DFT results

Calculations on Fe(110) on an YOF(0001) substrate with r²SCAN+rVV10 (remark: this method failed a lab check: a work of adhesion's change between two substrates) yield a work of separation of 0.56 J/m², a work of adhesion (at most twice the metal's surface energy) of 0.56 J/m² and a contact angle of 143 degrees.

Calculations on the P6$_3$/mmc BN(0001)/I4$_1$/amd HfSiO$_4$(101) heterointerface with r²SCAN+rVV10 with HSE06 band edges yield a valence offset (film less substrate) of 0.02 eV and a conduction offset (film less substrate) of -1.76 eV.

Calculations on the NiGe–InP(100) interface with r²SCAN yield an interface energy of 0.96 J/m².

Calculations on the P4mm PbTiO$_3$(100)/Pm$\bar{3}$m BaZrO$_3$(110) heterointerface with r²SCAN+rVV10 with HSE06 band edges yield a valence offset (film less substrate) of 0.65 eV and a conduction offset (film less substrate) of -1.17 eV.